## amorphous SiO2 with a surface OH density of 4.1 nm⁻², band of the O-H stretch of hydrogen-bonded OH bonded to Si (the higher in wavenumber of 2 such; 2 modes per cell), A_cell = 1.5 nm²
DFT (PBEsol) results
remark: one small patch, and a learned potential made the glass
average bond length for the stretching mode: 0.989 Å

## hydroxylated m-HfO2(-111) with 2.3 terminal and 2.3 bridging OH groups per nm², band of the Zn-C stretch of CH2 bonded to C and Zn (one mode per cell) at the reacting site after the step O-H* + ZnEt2 → O-ZnEt* + C2H6, A_cell = 1.3 nm²
r2SCAN+rVV10 results
remark: the product may have lower forms
average bond length for the stretching mode: 1.942 Å
bond-projected interatomic force constant in Cartesian coordinates: 11.3 eV/Å²
fraction of the band's vibrational character from the assigned motion: 52 %

## β-phase Si3N4 (0001) surface with areal densities of 6.0 NH2/nm² and 6.0 NH/nm², band of the antisymmetric C-H stretch of CH3 bonded to N (2 modes per cell) at the reacting site after the step N-H* + SiMe3(NMe2) → N-SiMe2(NMe2)* + CH4, A_cell = 1.5 nm²
DFT (PBEsol) results
remark: the product may have lower forms
average bond length for the stretching mode: 1.103 Å

## clean Si(001)-(2×1) surface, band of the symmetric Ge-H stretch of GeH3 bonded to Ge (one mode per cell) at the reacting site after the step GeH4(g) → GeH3* + H* (at neighbouring atoms of two dimers in one row (bare Ge and bare Ge)), A_cell = 2.4 nm²
rev-vdW-DF2 results
remark: the product may have lower forms
average bond length for the stretching mode: 1.541 Å

## amorphous Al2O3 surface with 7.2 fluorine atoms per square nanometer, band of the antisymmetric Al-F stretch of F bonded to two Al (mixed with the motion of the slab's own bonds; one mode per cell), A_cell = 1.1 nm²
DFT (PBEsol) results
remark: one small patch, and a learned potential made the glass
average bond length for the stretching mode: 1.793 Å